Simulation summary

Crystal & Symmetry & System & Functional & Remark & Result & experiment \\
\hline
1T-MoS2 & - & - & r2SCAN+rVV10 & - & energy of formation -0.70 eV per atom & MoS2 (molybdenite, C7, P63/mmc): formation enthalpy -276.1 kJ/mol (298.15 K) \\
Ga4Co3 & Im-3m & - & r²SCAN & - & chroma C* 15; lightness L* 74; redness a* -3; yellowness b* 15; least plasma energy over polarisations 3.36 eV; ratio of the second-greatest to the greatest of the three principal plasma energies 1 & - \\
IrFe5B2 & Amm2 & - & r²SCAN & - & bulk modulus 217 GPa & - \\
Y2Ca3Te3Se2 & R3m & - & r2SCAN+rVV10 & - & width of the hyperbolic range of photon energy 0.48 eV; chroma C* 12; lightness L* 46; redness a* 11; yellowness b* -5; share of sunlight that a flat surface absorbs 67 % & - \\
ScTlSe2 & P6_3/mmc & - & HSE & - & calculated least direct gap 2.12 eV; calculated band gap with spin-orbit coupling 0.91 eV; density 6.46 g/cm³; energy above competing phases -30 meV/atom & - \\
TaHfC2 & I4_1/amd & - & r²SCAN & - & energy of formation -0.92 eV per atom & - \\
NbTa3Cu2O11 & Cc & - & r²SCAN & - & energy of formation -2.56 eV per atom & - \\
La2CaC6 & P2_1/c & - & r²SCAN & - & volume 16.2 Å³ per atom & - \\
Zr8Re & C2/m & (001) surface & r²SCAN & - & work function 3.51 eV & - \\
In2HgO4 & Fd-3m & - & r2SCAN+rVV10 & - & bulk modulus 147 GPa & - \\
In4AuSr & Cmcm & - & r²SCAN & - & density 8.03 g/cm³; energy above competing phases 12 meV/atom; cohesive energy 2.94 eV/atom; states at Fermi level 0.27 per eV per atom & - \\
ordered In0.5Ga1.5O3 & Cm & (010)-oriented surface & r²SCAN & - & surface energy 1.60 J/m² & - \\
TaInO3F2 & Pmma & - & HSE06, of the electrons alone, at long wavelengths & - & birefringence 0.348; refractive index 1.858 & - \\
WMo3O6 & R3 & - & r2SCAN+U & - & calculated band gap 2.96 eV & - \\
Co2Fe9VSi4 & R-3m & - & GGA-PBEsol & - & phonon-limited resistivity at 300 K along the best direction 20.97 μΩ cm; mean spin polarisation of a current that phonons alone scatter -9 %; size of the mean spin polarisation of a current that phonons alone scatter 9 %; largest spin polarisation along any direction of a current that phonons alone scatter 11 % & - \\
Pb8InCs5 & R-3m & - & r2SCAN+rVV10 & - & shear modulus 6 GPa; Young's modulus 16 GPa & - \\
Cs3As7 & Cmc2_1 & - & HSE & - & calculated least direct gap 2.15 eV; calculated band gap with spin-orbit coupling 2.12 eV & - \\
Mg4B6O13 & I-43m & - & PBEsol, at 300 K with vibrations & - & volume at 300 K with vibrations by PBEsol 9.25 Å³ per atom & - \\
LaMg3Sb3 & P63/mmc & - & HSEsol & - & volume 30.4 Å³ per atom & - \\
B2S3 & Cc & - & r²SCAN & - & density 2.74 g/cm³; energy above competing phases 85 meV/atom; cohesive energy 4.64 eV/atom & B2S3 (monoclinic, P21/c): density 1.93 g/cm³; B2S3 (phase not stated): cohesive energy 4.4 eV per atom (heats of formation) \\
Re2RuB6 & Cmcm & (110) surface & r²SCAN & - & surface energy 3.46 J/m² & - \\
orthorhombic RuTe2 & - & (101)-oriented surface & r²SCAN & - & surface energy 0.74 J/m² & - \\
Nb12Ta6Bi4O13 & P4/mmm & - & r²SCAN & - & volume 15.8 Å³ per atom & - \\
SnBaGe & P2_12_12_1 & - & HSE & - & calculated band gap 0.54 eV & - \\
Ni2RuIr2 & C2/m & - & r2SCAN+rVV10 & - & width of the hyperbolic range of photon energy 0.00 eV; chroma C* 2; lightness L* 90; redness a* -1; yellowness b* 2; least plasma energy over polarisations 3.97 eV & - \\
RuBaO4 & P2_1/c & - & r²SCAN & - & energy of formation -1.81 eV per atom & - \\
TiSe5 & Fmm2 & (013)-oriented surface & r2SCAN+D4 & perhaps lowered by a distortion & surface energy 0.26 J/m² & - \\
ordered MgHf0.5Zr1.5N3 & C2/m & - & r²SCAN & - & net moment 0.00 μB per atom & - \\
Cu3GeO4 & C2/m & - & r²SCAN & the magnetic order is undecided & largest atomic moment 0.65 μB; magnetisation 0.13 T; lead of parallel spins over the best other order 0.0 meV per magnetic atom & - \\
WO2 & P63/mmc & temperature: 300 & Boltzmann equation in r2SCAN+rVV10 & - & mean lattice thermal conductivity in r2SCAN with dispersion forces at 300 K 179.0 W/(m K); lattice thermal conductivity in its worst direction at 300 K by the Boltzmann equation in r2SCAN 3.03 W/(m K); ratio of the best direction's lattice thermal conductivity to the worst's at 300 K by the Boltzmann equation in r2SCAN 88.06; mean width of the phonons, as a share of their frequency, at 300 K by the Boltzmann equation in r2SCAN 0.34 %; share of the lattice thermal conductivity that is tunnelling between modes at 300 K by the Boltzmann equation in r2SCAN 0.02 % & - \\
TiCaO3 & R3c & - & r²SCAN & - & shear modulus 79 GPa; Young's modulus 201 GPa & TiCaO3 (perovskite, Pnma): shear modulus 104 GPa (isotropic aggregate value) \\
CoNa9Ge6O18 & R3c & - & r2SCAN+rVV10 & - & density 4.04 g/cm³; energy above competing phases 43 meV/atom; cohesive energy 4.56 eV/atom & - \\